Mg3WO6 (R3) / RPA on RPBE's orbitals, for r2SCAN+rVV10's lowest face / surface energy by the RPA 1.08 J/m²
L1₁-ordered PtCu / RPA on RPBE's orbitals, for r2SCAN's lowest face / surface energy by the RPA 2.00 J/m²
DyTaC2 (R-3m) / RPA on RPBE's orbitals, for r2SCAN's lowest face / surface energy by the RPA 1.61 J/m²
HfNbC2 (P4/mmm) / RPA on RPBE's orbitals, for r2SCAN's lowest face / surface energy by the RPA 1.90 J/m²
rutile TaO2 / RPA on RPBE's orbitals, for r2SCAN's lowest face / surface energy by the RPA 1.34 J/m²
ThNi2 (P6/mmm) / RPA on RPBE's orbitals, for r2SCAN's lowest face / surface energy by the RPA 1.51 J/m²
ZrSe (P4/nmm) / RPA on RPBE's orbitals, for r2SCAN's lowest face / surface energy by the RPA 0.33 J/m²
Sr2(O2)F2 (C2/m) / RPA on RPBE's orbitals, for r2SCAN+rVV10's lowest face / surface energy by the RPA 0.42 J/m²
wurtzite GaAs (P6_3mc) / RPA on RPBE's orbitals, for r2SCAN+rVV10's lowest face / surface energy by the RPA 0.76 J/m²
TaNbC2 (R-3m) / RPA on RPBE's orbitals, for r2SCAN's lowest face / surface energy by the RPA 1.98 J/m²
HoIn (Pm-3m) / RPA on RPBE's orbitals, for r2SCAN's lowest face / surface energy by the RPA 1.13 J/m²
LiScCuAl (F-43m) / RPA on RPBE's orbitals, for r2SCAN's lowest face / surface energy by the RPA 1.50 J/m²
Heusler Ni2TiGa (Fm-3m) / RPA on RPBE's orbitals, for r2SCAN's lowest face / surface energy by the RPA 2.02 J/m²
bcc Nb / RPA on RPBE's orbitals, for r2SCAN's lowest face / surface energy by the RPA 2.49 J/m²
HfTiZnN (Cmcm) / RPA on RPBE's orbitals, for r2SCAN's lowest face / surface energy by the RPA 1.79 J/m²
SrCeN2 (R-3m) / RPA on RPBE's orbitals, for r2SCAN+rVV10's lowest face / surface energy by the RPA 0.82 J/m²